Formula & Method & Remark & Result \\
\hline
the gas-phase dissociation MoO2Cl2(NHMe2)⁺ (in loosely held pieces) → MoO2Cl2 + HNMe2⁺ & ωB97M-V//ωB97X-D3(BJ) & not checked against measurements & reaction energy for dissociation at 0 K 0.53 eV \\
reaction PtF$_3$(a) → PtF$_2$(a) + F(a) on PtSi(011), Si termination, b < a < c axis convention & rev-vdW-DF2 & this method puts whole depositions too far uphill & ΔE$_{rxn}$ (species adsorbed separately) -1.18 eV \\